DFT results

According to PBE+D3(BJ), a neutral Te vacancy (V_Te) (site 2 of 3) in ordered GaTe0.375Se0.375S0.25 (Pm) (relative to the pure elements, supercell of 32 atoms) has a formation energy of 2.2 eV.

According to PET-OMat-S (machine-learned potential), a neutral C vacancy (V_C) (site 1 of 2) in zirconium aluminum carbide (Zr5Al2C3) (C2/m) (relative to the pure elements, supercell of 30 atoms) has a formation energy of 2.4 eV.